Simulation summary

[r2SCAN meta-GGA] SrCO3 [R3m], +1.5% uniaxial strain along [0001]: calculated smallest direct gap = 5.235 eV
[DFT (PBEsol)] TaW5 [Cmmm], -3.6% uniaxial strain along [001]: calculated band gap = 0.00 eV
[DFT (PBEsol)] monoclinic lithium yttrium bismuth telluride (Li2YBiTe4) [P2/m, no. 10] (remark: doubtful): mean electron mass = 0.26 electron masses
[r2SCAN meta-GGA] ScAgZnAl [F-43m], +3% biaxial strain in the (001) plane (remark: doubtful: the average over energy may be far from the value at the Fermi level itself, and can even change the other way): density of states within about 0.2 eV of the Fermi level = 0.306 states/eV per atom
[RPA@r²SCAN] α-VIr [Cmmm, no. 65]: energy of formation = -0.59 eV per atom
[vdW-DF] monoclinic tantalum bismuth oxide (TaBiO5) [C2/c, no. 15]: volume = 18.1 Å³ per atom
[HSE06 hybrid DFT] monoclinic cadmium zinc mercury selenide (Cd4ZnHgSe6) [Cm, no. 8]: calculated band gap = 1.16 eV
[DFT (PBEsol)] LaPdBi2 [P4/nmm] (remark: without LO-TO splitting): top optical phonon = 138 cm⁻¹
[r2SCAN meta-GGA] monoclinic ordered GeSe0.75S0.25 [Cm, no. 8]: transverse speed of sound in a polycrystal = 1.316 km/s, elastic Debye temperature = 143.1 K
[r2SCAN meta-GGA] rhombohedral tin carbide (Sn9C) [R3m, no. 160]: volume = 31.6 Å³ per atom
[r2SCAN meta-GGA] orthorhombic gallium aluminum nitride (GaAl2N3) [Imm2, no. 44]: static permittivity = 8.6
[PET-OMat-S (machine-learned potential)] orthorhombic AgAlIn2 intermetallic [Amm2, no. 38]: shear modulus (Hill average) = 12.81 GPa, Young's modulus (Hill average) = 35.20 GPa, Poisson's ratio (Hill average) = 0.374, longitudinal speed of sound in a polycrystal = 3.098 km/s, transverse speed of sound in a polycrystal = 1.388 km/s, elastic Debye temperature = 164.5 K
[DFT (PBEsol)] rhombohedral Ba2NF [R-3m, no. 166], under an applied pressure of 8 GPa: volume = 19.9 Å³ per atom
[HSE06 hybrid DFT] tetragonal rubidium lithium telluride (RbLiTe) [P4/nmm, no. 129]: calculated smallest direct gap = 3.116 eV
[rev-vdW-DF2] monoclinic aluminum titanium oxide (Al4TiO8) [C2/m, no. 12]: hole mass (harmonic mean over directions) = 3.824 m_e
[DFT (PBEsol)] orthorhombic NdTeF [Cmme, no. 67]: longest distance from Te to its first shell of neighbours = 3.554 Å
[PET-MAD-S 1.6 (machine-learned potential)] monoclinic ordered ZrS1.5Se0.5 [Pm, no. 6] (remark: doubtful: it includes the strain energy of another functional's geometry): energy of formation = -1.76 eV per atom
[PET-OMAD-S+D3(BJ) (machine-learned potential)] NaICl2 [P63/mmc]: elastic constant C11 = 18.13 GPa, elastic constant C12 = 11.08 GPa, elastic constant C13 = 18.63 GPa, elastic constant C33 = 67.70 GPa, elastic constant C44 = -2.03 GPa
[r²SCAN+D3(BJ)] BeAuVO4 [I-4] (remark: doubtful): hole mass (harmonic mean over directions) = 2.264 m_e
[HSE06 hybrid DFT] hexagonal niobium zinc tin carbide (Nb4ZnSnC2) [P-6m2, no. 187]: volume = 15.1 Å³ per atom
[rSCAN] SrAl2S4 [I422] (remark: doubtful: it includes the strain energy of another functional's geometry): energy of formation = -1.69 eV per atom
[PET-OMat-S (machine-learned potential)] Pd8SiGe3 [I4mm]: bulk modulus = 148 GPa
[MS2] monoclinic barium platinum antimonide (BaPtSb2) [P2/m, no. 10]: energy of formation = -0.81 eV per atom
[DFT-LDA] β-arsenic telluride [R-3m, no. 166], under uniaxial strain of -4.5% in the [0001] direction, other dimensions fixed: energy relative to the unstrained cell = 11.36 meV/atom, uniaxial stress, positive in tension = -3.301 GPa